Calculated properties

γ-TiCu [P4/nmm] by r2SCAN → total magnetic moment per atom 0.0 μ_B/atom
NbSiO4 [C2] by r2SCAN → total magnetic moment per atom 0.0 μ_B/atom